Calculated properties

LiCrTiO4 (lithium chromium titanate) [P4322]
functional: r2SCAN meta-GGA
formation energy: -2.83 eV/atom

Mg4Sn4O11 [P1]
functional: r2SCAN meta-GGA
formation energy: -2.17 eV/atom

Sc4CoGe8 [Pmm2]
functional: DFT (PBEsol)
formation energy: -0.63 eV/atom

GdMnTeO6 [C2/c]
functional: r2SCAN meta-GGA
formation energy: -2.19 eV/atom